crystal & case & functional & shortest bond from adsorbate Zn to surface Ru [Å] & Zn-C bond length within the adsorbate [Å] & C-H bond length within the adsorbate [Å] & C-C bond length within the adsorbate [Å] \\
\hline
Zn(C2H5) on O-precovered Ru(0001) (11.8 O/nm²) & 1.02 nm² cell & rev-vdW-DF2 & 2.70 & 1.95 & 1.10 & 1.53 \\